First-principles data

According to HSE06 (relaxed in HSE06), H interstitial in amorphous In-Zn-O (In:Zn = 5:1) (sample #5 (174 atoms), Fermi level at the CBM, relative to ½H2) (remark: a learned potential made the glass; not checked against measurements) has a min. E_f over sites (charge state +1) of -1.60 eV and a most-stable-site formation energy (charge -1, only hydridic H counted at -1) of 0.86 eV.
At the RPBE on rescaled rev-vdW-DF2 geometries level, diffusion of subsurface N toward the W(110) surface (1.8 N atoms/nm², from the lowest-energy site at a depth of 2.15–4.3 Å to the lowest-energy site within 2.15 Å below the surface) shows an Ea (overall, without ZPE) of 1.02 eV.